DFT results

AcB4 in P4/mbm was studied in DFT-r2SCAN, where its enthalpy of formation equals -0.5 eV atom⁻¹.